Calculated properties

Ag4Cd2SiGeS8 (space group No. 6) was studied in PET-OMAD-S+D3(BJ) (machine-learned potential), where its shear modulus (Hill average) equals 15.19 GPa, its Young's modulus (Hill average) equals 42.35 GPa, its highest zone-centre vibration of the computed cell equals 520.9 cm⁻¹, its energy of mixing from Ag2CdSiS4 and Ag2CdGeS4 in the Pmn21 structure equals 0.389 meV/atom, its Poisson's ratio (Hill average) equals 0.394 and its longitudinal speed of sound in a polycrystal equals 4.176 km/s.
Ta3Nb3Ga2N2 (space group No. 8) was studied in PET-OMat-S (machine-learned potential), where its shear modulus (Hill average) equals 77.57 GPa, its Young's modulus (Hill average) equals 205.5 GPa, its highest zone-centre vibration of the computed cell equals 611.2 cm⁻¹, its energy of mixing from Ta3GaN and Nb3GaN in the Cmcm structure equals -7.177 meV/atom, its Poisson's ratio (Hill average) equals 0.325 and its longitudinal speed of sound in a polycrystal equals 5.179 km/s.
RbNaCd2Bi2 (space group No. 99) was studied in r2SCAN, where its shear modulus (Hill average) equals 7.61 GPa, its Young's modulus (Hill average) equals 19.90 GPa, its elastic constant C11 equals 46.00 GPa, its elastic constant C12 equals 8.86 GPa, its elastic constant C13 equals 10.33 GPa and its elastic constant C33 equals 17.85 GPa.
TaMoN2 (space group No. 3) was studied in PET-OMAD-S (machine-learned potential), where its shear modulus (Hill average) equals 170.4 GPa, its Young's modulus (Hill average) equals 436.2 GPa, its Poisson's ratio (Hill average) equals 0.280, its longitudinal speed of sound in a polycrystal equals 6.725 km/s, its transverse speed of sound in a polycrystal equals 3.719 km/s and its elastic Debye temperature equals 567.5 K.